Formula; Symmetry; Method; Result
K2NaAgF6; Fm-3m; hybrid DFT (HSE06); computed E_g (direct) 2.91 eV
Na2YbP2O7; P-1; hybrid DFT (HSE06); "computed E_g (direct) 2.00 eV; computed band gap in the presence of spin-orbit coupling 1.38 eV; computed smallest direct gap including spin–orbit coupling (SOC) 1.38 eV"